According to r2SCAN+rVV10, Pbcn HfO2 doped with Sr at a cation-site fraction of 3.12%, with O-site vacancy fractions of 1.56% compensating and 3.12% uncompensated (stress-free, one quasi-random Hf31SrO61 cell) (remark: an electronic state is unsure) has a Q_Bader(Sr), mean of 1.57 e, a Q_Bader(Hf), mean of 2.65 e and a Q_Bader(O), mean of -1.37 e.
At the r2SCAN+rVV10 level, polar o-Hf0.5Zr0.5O2 with 3.12% of the cations replaced by Sr and 1.56% of the O sites left vacant as compensation (clamped to the polar phase's (001) plane at +1% biaxial strain, in its own lowest orientation, one quasi-random Zr16Hf15SrO63 cell) shows a Q_Bader(Sr), mean of 1.59 e, a Q_Bader(Hf), mean of 2.73 e, a Q_Bader(Zr), mean of 2.69 e and a Q_Bader(O), mean of -1.36 e.